Computed values

| Crystal | Space group | Case | Theory | Remark | Result | experiment |
|---|---|---|---|---|---|---|
| Ru2PtAl3 | Cmmm, no. 65 | - | PET-OMat-S (machine-learned potential) | - | bulk modulus K 195 GPa | - |
| Mn2B (dimanganese boride) | Fddd, no. 70 | (010) surface, thickness t = 7.1 Å | HSE | doubtful: it includes the strain energy of another functional's geometry | surface energy per unit area 3.71 J/m² | - |
| La2RhSn4 | Amm2, no. 38 | - | HSE12s | - | density of states within about 0.2 eV of the Fermi energy 0.426 states/eV per atom | - |
| (10-10) CaPtSn surface | P-62m, no. 189 | thickness t = 6.4 Å | GGA-PBEsol | - | vacuum work function 2.80 eV | - |
| Sr2Cu | I4/mcm | - | rev-vdW-DF2 | - | density of states within about 0.2 eV of the Fermi energy 0.844 states/eV per atom | - |
| (110) Pd4CuAl3 surface | P4/mmm, no. 123 | thickness t = 10.7 Å | HSE | doubtful: it includes the strain energy of another functional's geometry | surface energy per unit area 1.31 J/m² | - |
| (11-20) ScTiSnN surface | P63mc, no. 186 | thickness t = 7.9 Å | HSE | doubtful: it includes the strain energy of another functional's geometry | surface energy per unit area 1.47 J/m² | - |
| Rb2AgAuH6 | I4/mmm, no. 139 | - | r²SCAN | - | directional harmonic mean hole mass ⟨1/mh*⟩⁻¹ 0.404 m_e | - |
| FeZn2 | Cmcm | (001) surface, 6.3 Å film | r²SCAN | - | vacuum work function 4.62 eV | - |
| Ca3Mg4La | P4/mmm | (110) surface, 13.8 Å film | HSE | - | vacuum work function 3.10 eV | - |
| InGaAl2Sb4 | Amm2, no. 38 | Ge substituting for Ga (site 2 of 2), 1 of 4 replaced | rev-vdW-DF2 | doubtful: it includes the strain energy of another functional's geometry | energy of substitution 0.87 eV | - |
| Chevrel-phase Mo3Se4 | - | I substituting for Se (3-fold site), 1 of 16 replaced | HSE | - | theoretical largest gap near EF 1.603 eV; theoretical HOMO-LUMO energy gap ΔEHL 0.000 eV | undoped Mo3Se4 (Chevrel phase, R-3): band gap 0 eV (a metal, no gap) |
| (11-20) Zr2W2C3 surface | R-3m, no. 166 | thickness t = 7.8 Å | HSE12s | doubtful: the cells may differ in a second way, such as a distortion that only some of them made, so their differences needn't come from the stated change | vacuum work function 3.38 eV | - |
| R-phase bismuth iron oxide | - | As substituting for Fe, 1 of 8 replaced | r²SCAN | - | net μ_spin per cell 5 Bohr magnetons; highest spin moment of any atom 3.912 Bohr magnetons | - |
| Zr5Pt3 | P63/mcm | Mo substituting for Zr (8-fold site), 1 in 20 | GGA-PBEsol | - | density of states within about 0.4 eV of the Fermi energy 1.016 states/eV per atom | - |
| YZnGa2 | P4/mmm, no. 123 | neutral Y interstitial, simulation box of 32 atoms | r²SCAN | - | density of states within about 0.4 eV of the Fermi energy 0.413 states/eV per atom | - |